## AlScO3 perovskite [Pnma]
r2SCAN's bands and phonons, by Fröhlich's formula results
dimensionless Fröhlich carrier–phonon coupling (greater of αe and αh, r²SCAN phonons): 5.1